We ran HISS on LuCo2Ge2 [I4/mmm] (+1.5% uniaxial strain along [001]) (remark: without LO-TO splitting) and found that its highest Γ-point phonon frequency is 337 cm-1.

We ran BEEF-vdW on Ra₂YBiO₆ [C2/m] and found that its heat of formation is -2.48 eV atom⁻¹.

When Au₃Ag [Pmm2] is calculated with EAM (force field), the volume per atom is 16.9 Å³ per atom.

When MgZnSi₂P₄ [Cm] is calculated with vdW-DF2, the heat of formation is -0.42 eV atom⁻¹.

When SrCdBiF [P4/nmm] (+2% uniaxial strain along [110], other dimensions held) is calculated with r2SCAN (remark: without LO-TO splitting), the highest Γ-point phonon frequency is 217 cm-1.

When 8H-SiC (-1.5% [0001] uniaxial strain) is calculated with PET-MAD-S 1.6 (machine-learned potential), the orientation-averaged phonon thermal conductivity at 300 K is 359.4 W/m·K, the 300 K lattice thermal conductivity (LTC) transverse to the c axis is 406.4 W/m·K, the lattice thermal conductivity in the c direction at 300 K is 265.6 W/m·K and the average lattice thermal conductivity of the isotopically pure crystal at 300 K is 398.8 W/m·K. Experimentally, unstrained SiC (4H, P63mc) has a thermal conductivity of 345 W/(m K) (single crystal, along c, 300 K, semi-insulating). Experimentally, unstrained SiC (6H, P63mc) has a thermal conductivity of 5 W/(cm K) (300 K). Experimentally, unstrained SiC (hexagonal α, P63mc) has a thermal conductivity of 490 W/(m K) (single crystal, in the basal plane, 298 K).

We ran PBEsol on Ag₆As₂O₆SeS [R3] (remark: doubtful: the cell is unstable against strain in DFT) and found that its C11 is 64.39 GPa, its C12 is 36.93 GPa, its C13 is 18.93 GPa, its C33 is 38.26 GPa and its C44 is -13.19 GPa.

When TiMnRhGe [F4̄3m] ((001) biaxial strain, ε = -0.8%) is calculated with HISS, the calculated band-gap energy is 1.23 eV.

When Si3GeC4 [P-43m] is calculated with PET-OMAD-S+D3(BJ) (machine-learned potential), the ΔH_mix relative to SiC (F4̄3m) and GeC (F4̄3m) is 10.96 meV/atom.

When W2IrPt [P4/mmm] is calculated with r2SCAN, the frequency of the lowest Γ-point optical mode (negative values denote imaginary frequencies) is 89.35 cm-1, the ab-plane electron-phonon resistivity at 300 K is 10.33 μΩ·cm, the phonon-limited resistivity along the c axis at 300 K is 20.58 μΩ·cm, the λ is 0.426 and the electronic MFP λe (T = 300 K) is 10.71 nm.

We ran MACE-MPA-0 (machine-learned potential) on Zr4AgSnC2 [P-6m2] and found that its G_VRH is 58.24 GPa, its Young's modulus (Voigt–Reuss–Hill average) is 152.4 GPa, its C11 is 231.4 GPa, its C12 is 98.65 GPa, its C13 is 80.92 GPa and its C33 is 215.5 GPa.

We ran r2SCAN on NaCdSb [P6₃/mmc] and found that its hole eff. mass (directional harmonic avg.) is 0.093 m_0.

We ran AM05 on Ti₂AgAl₃ [Cmmm] ((010) biaxial strain, ε = -0.75%) and found that its mean density of states in a window of roughly ±0.2 eV centred on EF is 0.498 states/eV per atom.

We ran r2SCAN on Hg3SSe2 [C2/c] and found that its heat of formation is -0.23 eV atom⁻¹.

We ran r2SCAN on SrCuO2 [Cmcm] (-3% biaxial strain in the (010) plane, other dimensions held) and found that its frequency of the lowest Γ-point optical mode (negative values denote imaginary frequencies) is 76.39 cm-1.

We ran HSE06 on cubic CsK₂Sb ((001) biaxial strain, ε = -1%) and found that its calculated minimum direct band gap is 1.632 eV. Measurements on unstrained CsK2Sb (Fm-3m) find a band gap of 1.0 eV.

We ran HISS on V4FeW3 [Im-3m] and found that its bulk modulus is 264 GPa.

We ran r2SCAN on Ir₆Zn₃AlGa₂ [Immm] and found that its heat of formation is -0.49 eV atom⁻¹.

When BaGeP₂S₈ [C2/m] is calculated with HISS+SOC (remark: doubtful), the calculated band-gap energy is 0.66 eV.

When Ba₂CdSe₂F₂ [P4̄m2] is calculated with LDA, the conduction-band effective mass is 0.27 m_0.

We ran PBEsol+DMFT on SrSc2TiO6 [P-3m1] and found that its max. long-lived d moment (PM state) is 0.000 μ_B and its largest equal-time local magnetic moment of any d shell is 1.143 μ_B.

When NaGaSnO₄ [I4̄] is calculated with HSE06, the calculated minimum direct band gap is 4.162 eV.

We ran optB88-vdW on GeSi₂ [P3̄m1] (at a pressure of 1 GPa) and found that its volume per atom is 21.3 Å³ per atom.

When HgO [R3m] is calculated with PET-OMAD-S (machine-learned potential), the frequency of the lowest Γ-point optical mode (negative values denote imaginary frequencies) is 23.13 cm-1.

We ran PBEsol+DMFT on Ni₅Ag [Cmmm] (at the lattice parameters of Ni₅In) and found that its max. long-lived d moment (PM state) is 0.452 μ_B, its largest equal-time local magnetic moment of any d shell is 1.035 μ_B and its mass enhancement factor is 2.712.

When NaCd2GaSe4 [I-4] is calculated with r2SCAN, the heat of formation is -0.85 eV atom⁻¹.

When CoNiGeSi [Pmc2₁] is calculated with HSE06, the volume per atom is 12.3 Å³ per atom.

When Li₂TaNbO₆ [R3] is calculated with LDA, the ΔH_mix relative to LiNbO₃ (R3c) and LiTaO₃ (R3c) is 2.292 meV/atom.

We ran HISS+SOC on SnGe₃Si₈ [P3m1] and found that its calculated minimum direct band gap is 1.145 eV and its hole eff. mass (directional harmonic avg.) is 0.228 m_0.

We ran HSE06 on LiF₂ [P1̄] and found that its calculated band-gap energy is 4.39 eV.

We ran PET-OMat-S (machine-learned potential) on B₅N₂P₂As [R3m] and found that its C44 is 148.8 GPa, its ν_VRH is 0.203, its Vickers hardness HV from an empirical formula is 20.28 GPa, its vL (polycrystal) is 9.891 km s⁻¹, its transverse elastic wave velocity in the polycrystal is 6.037 km s⁻¹ and its θD^el is 925.5 K.

When CsNa₂P [R3̄m] (at the lattice parameters of CsNa₂As) is calculated with HSE06, the calculated minimum direct band gap is 0.787 eV.